crystal  space group  functional  reflectance at 450 nm [%]  reflectance at 550 nm [%]  reflectance at 633 nm [%]  reflectance at 650 nm [%]
In2HfS3  P2_1/m, #11  r2SCAN+rVV10  38  41  39  39